Calculations on an O atom (bonded to 2 In, 1 Ga and 1 Zn; to 1 In, 1 Ga and 2 Zn without the defect; 2.80 Å from the defect) at interstitial H (charge +1; as a hydroxyl; nearest metals Zn at 2.4 Å, Zn at 2.5 Å, Zn at 2.6 Å, In at 2.7 Å and Zn at 2.9 Å) in amorphous InGaZnO4 with DFT (r2SCAN) (remark: such values missed their lab check; a learned potential made the glass; includes a lasting rearrangement of the glass) yield a NQCC C_Q for ¹⁷O of 3.00 MHz and a quadrupole asymmetry parameter η of 0.45.